Simulation summary

When the (10-10) surface of HfTa2C3 (space group P-3m1) (11.0 Å film) is calculated with GGA-PBEsol, the surface energy is 4.1 J/m2.
When the (0 1 0) surface plane of AsBi4ITe4 (space group C2/m) (4.3 Å film) is calculated with GGA-PBE, the surface energy is 0.2 J/m2.
We ran SevenNet-l3i5 (machine-learned potential) on the (1 1 0) surface plane of Co2FeNi (space group P4/mmm) (3.5 Å film) and found that its surface energy is 1.6 J/m2.
We ran DFT-LDA on the (0 0 1) surface plane of Ge2LaTi (space group Cmcm) (8.3 Å film) (remark: doubtful: it includes the strain energy of another functional's geometry) and found that its surface energy is 1.5 J/m2.
We ran CHGNet 0.3.0 (machine-learned potential) on the (010) surface of Ga4AlPAs4 (space group Cm) (4.0 Å film) and found that its surface energy is 0.3 J/m2.
We ran GGA-PBE on the (0 1 0) surface plane of BiSbTe4 (space group C2/m) (9.2 Å film) (remark: doubtful: it includes the strain energy of another functional's geometry) and found that its surface energy is 0.1 J/m2.
When the (11-20) surface of NiAl2 (space group P-3m1) (5.6 Å film) is calculated with GGA-PBEsol, the surface energy is 1.6 J/m2.
We ran r²SCAN on the (1 0 0) surface plane of IrPdSi2 (space group Pmn2_1) (7.0 Å film) (remark: doubtful: it includes the strain energy of another functional's geometry) and found that its surface energy is 2.0 J/m2.
We ran GGA-PBE on the (1 1 0) surface plane of α′-CoFe (8.0 Å film) and found that its surface energy is 2.3 J/m2.
We ran GGA-PBE on the (11-20) surface plane of CSc2Se (space group P3m1) (7.6 Å film) and found that its surface energy is 0.6 J/m2.
We ran SevenNet-0 (machine-learned potential) on the (11-20) surface plane of tr3-CaSi2 (9.5 Å film) and found that its surface energy is 0.8 J/m2.
When the (001) surface of NbSeBr (space group F-43m) (10.3 Å film) is calculated with LAK (remark: doubtful: it includes the strain energy of another functional's geometry), the surface energy is 0.0 J/m2.
We ran GGA-PBEsol on the (010) surface of Bi2Sb2S3Te3 (space group Cm) (4.1 Å film) and found that its surface energy is 0.2 J/m2.
We ran GGA-PBE on the (10-10) surface plane of wurtzite CdTe (12.1 Å film) and found that its surface energy is 0.2 J/m2.
When the (0 1 0) surface plane of O3Pb2 (space group Cmcm) (16.6 Å film) is calculated with GGA-PBEsol, the surface energy is 0.3 J/m2.
We ran r2SCAN+rVV10 on the (0 0 1) surface plane of B20 NiSi (space group P2_13) (8.9 Å film) (remark: doubtful: it includes the strain energy of another functional's geometry) and found that its surface energy is 1.2 J/m2.
When the (0 0 1) surface plane of rutile O2V (space group P4_2/mnm) (4.3 Å film) is calculated with SevenNet-l3i5 (machine-learned potential), the surface energy is 1.5 J/m2.
We ran r2SCAN+rVV10 on the (0 1 0) surface plane of Pb4S3SnTe2 (space group I4mm) (9.3 Å film) (remark: doubtful: it includes the strain energy of another functional's geometry) and found that its surface energy is 0.3 J/m2.
When the (100) surface of YVAl6 (space group I4mm) (8.0 Å film) is calculated with GGA-PBEsol, the surface energy is 1.4 J/m2.
When the (0 1 0) surface plane of GaNbO4 (space group Cmmm) (10.0 Å film) is calculated with GGA-PBE (remark: doubtful: it includes the strain energy of another functional's geometry), the surface energy is 0.2 J/m2.
When the (1 0 0) surface plane of AlAs2Ga (space group Pmn2_1) (12.2 Å film) is calculated with DFT-LDA (remark: doubtful: it includes the strain energy of another functional's geometry), the surface energy is 0.8 J/m2.
When the (11-20) surface of InGaP2 (space group P3m1) (8.1 Å film) is calculated with r²SCAN (remark: doubtful: it includes the strain energy of another functional's geometry), the surface energy is 0.6 J/m2.
When the (1 1 0) surface plane of BV (space group Fm-3m) (6.1 Å film) is calculated with PET-MAD-S 1.6 (machine-learned potential), the surface energy is 4.0 J/m2.
When the (10-10) surface plane of CN2Ti3 (space group P-3m1) (5.2 Å film) is calculated with SevenNet-0 (machine-learned potential), the surface energy is 2.7 J/m2.